Computed values

## HfZrNbN2 (space group R3m)
PET-OMat-S (machine-learned potential) results
remark: without LO-TO splitting
top zone-centre optical mode: 504 cm^-1

## In2Si2P3Br3, sheet, on the lattice of Al2Si2P3Br3
r²SCAN results
remark: doubtful
electron affinity χ: 4.1 eV